Task: estimate the r2SCAN result for an O atom (bonded to 1 In, 1 Ga and 1 Zn; to 2 In and 1 Zn without the defect; 3.87 Å from the defect) at interstitial H (charge -1; as a hydroxyl; nearest metals Ga at 2.5 Å, Zn at 2.5 Å, Ga at 2.9 Å, Zn at 2.9 Å and Zn at 3.2 Å) in amorphous InGaZnO4 with a low mass density of 4.75 g cm⁻³ (remark: not checked against measurements; a learned potential made the glass; metals trap two of the electrons, and in HSE06 such forms are almost never as stable as charge +1; includes a lasting rearrangement of the glass; without the cell's charged background, about 0.2 eV higher per unit of positive charge; with the core hole its sign may differ).
Answer: initial-state O 1s core-level binding energy shift relative to the O average in the defect-free film 0.15 eV and O 1s BE shift (initial state only, same atom, defective minus pristine) 0.26 eV